First-principles data

[r2SCAN on r2SCAN+rVV10 geometries] bare Ru(0001), Si atom (bonded to N and 3 C; one of 2 alike) of intact adsorbed SiMe3(NHSiMe3), coverage 0.99 per nm² (remark: at best metastable, as a reacted form is lower): Si Bader charge (ground state) = 2.87 e, QTAIM charge of Si in the presence of the core hole, including the hole's charge = 2.17 e, core-hole-induced increase in the adsorbate's Bader electron count (overestimates CT) = 0.38